a regular Si-N bond near the interface of Si3N4 on Si(001), 1.7 Å into the amorphous Si3N4 from interface 2, total charge 0, reaction: among the atoms of Si-N + H2, a step that breaks H-H and forms Si-H and N-H
functional: RPBE
remark: one path at one site in one model; not checked against measurements
energy of the initial state relative to the neutral site alone and H2 in the gas: 1.17 eV
energy of the final state relative to the neutral site alone and H2 in the gas: 2.26 eV

near-interface O vacancy at Al2O3 on cation-terminated In0.5Ga0.5As(001), 1.0 Å into the amorphous Al2O3 from interface 1, the upper cation-terminated (001) face of In0.5Ga0.5As against Al2O3, total charge 0, reaction: the O vacancy + H2 → 2 H on its cations
functional: HSE
remark: one path at one site in one model; not checked against measurements
energy of the initial state relative to the neutral site alone and H2 in the gas: 0.61 eV
energy of the transition state relative to the neutral site alone and H2 in the gas: 0.99 eV
energy of the final state relative to the neutral site alone and H2 in the gas: -0.71 eV

O vacancy near the amorphous La2O3/amorphous HfO2 interface, 0.5 Å into the amorphous La2O3 from interface 1, total charge 0, reaction: the O vacancy + H2 → 2 H on its cations
functional: r2SCAN+rVV10
remark: one path at one site in one model; the start was held apart, and is no minimum; the H2 is bound to the site; not checked against measurements
energy of the initial state relative to the neutral site alone and H2 in the gas: 0.15 eV

an O vacancy near the interface of amorphous Al2O3 on SnO(001), 7.6 Å into the SnO from interface 1, total charge 0, reaction: the O vacancy + H2 → 2 H on its cations
functional: HISS
remark: one path at one site in one model; not checked against measurements
energy of the initial state relative to the neutral site alone and H2 in the gas: 1.21 eV
energy of the transition state relative to the neutral site alone and H2 in the gas: 1.63 eV
energy of the final state relative to the neutral site alone and H2 in the gas: 0.50 eV

V_O near the nitrided SiO2/polar-face 4H-SiC interface, 0.6 Å into the amorphous SiO2 from interface 2, the C face, (000-1), of 4H-SiC against nitrided SiO2, total charge 0, reaction: Si-C + H2 → Si-H + H-C
functional: r²SCAN
remark: one path at one site in one model; may include a change elsewhere in the stack; the reactants have a lower arrangement; not checked against measurements
energy of the initial state relative to the neutral site alone and H2 in the gas: 0.44 eV

regular Si-N bond near the interface of nitrided SiO2 on Si0.75Ge0.25(110) strained to Si, 0.2 Å into the amorphous SiO2 from interface 1, total charge 0, reaction: Si-N + H2 → Si-H + H-N
functional: HISS
remark: one path at one site in one model; may include a change elsewhere in the stack; not checked against measurements
energy of the initial state relative to the neutral site alone and H2 in the gas: 1.10 eV
energy of the transition state relative to the neutral site alone and H2 in the gas: 2.29 eV
energy of the final state relative to the neutral site alone and H2 in the gas: 0.19 eV

O vacancy near the amorphous Al2O3/amorphous SiO2 interface, 5.2 Å into the amorphous Al2O3 from interface 1, total charge 0, reaction: among the atoms of the O vacancy + H2, a step that breaks Al-O, Al-H, Al-H, Al-O, Al-H and Al-O and forms Al-O, Al-O, Al-O and Al-H
functional: r²SCAN
remark: one path at one site in one model; not checked against measurements
energy of the initial state relative to the neutral site alone and H2 in the gas: -1.42 eV

normal Al-O bond in the near-interface region of Al2SiO5 on GaN(0001), 1.4 Å into the amorphous Al2SiO5 from interface 1, the Ga face, (0001), of GaN against Al2SiO5, total charge 0, reaction: Al-O + H2 → Al-H + H-O
functional: r²SCAN
remark: one path at one site in one model; the bonds that change differ from those named; not checked against measurements
energy of the initial state relative to the neutral site alone and H2 in the gas: 0.59 eV
energy of the transition state relative to the neutral site alone and H2 in the gas: 3.21 eV
energy of the final state relative to the neutral site alone and H2 in the gas: 2.64 eV